When a vacancy of Si next to interstitial H in diamond cubic Si (Fd-3m) (charge +1, C3v symmetry) is calculated with RPBE at r²SCAN's lattice, the H–Si bond length at the defect (64-site supercell, single k-point) is 1.499 Å.